Computed values

amorphous InGaZnO4 of low density (5.24 g/cm³), O atom (neighbours Ga at 1.81 Å (which has 4 O), Zn at 1.93 Å (4 O), Zn at 1.95 Å (4 O)), defect-free, quenched sample 5 by r2SCAN ΔSCF (remark: not checked against measurements; a learned potential made the glass) -> core-electron binding energy shift ΔCEBE of O 1s from the O mean in the defect-free film -0.62 eV